Computed values

TiSi₃C₄ (R3m) by r2SCAN -> E_f -0.29 eV per atom
Ca₆SeTe₃S₂ (C2) by PET-MAD-S 1.6 (machine-learned potential) -> volume 28.2 Å³/atom
SrRhZn (P6̄m2) by vdW-DF -> volume 24.6 Å³/atom
InB₅Sb₆ (P3m1) by r2SCAN -> E_f 0.34 eV per atom
CaYZn₄ (Immm) by HISS -> volume 21.1 Å³/atom
La₂PtNiB₂N₂ (P4̄m2) by MS0 -> theoretical electronic band gap 0.00 eV
NaCl-type scandium monoselenide, +1.5% (110) biaxial strain by optB88-vdW (remark: without LO-TO splitting) -> highest phonon wavenumber at q = 0 (without LO–TO splitting) 232 cm⁻¹
TiVAl₂ (I4/mmm) by HSE06 (remark: without LO-TO splitting) -> highest phonon wavenumber at q = 0 (without LO–TO splitting) 335 cm⁻¹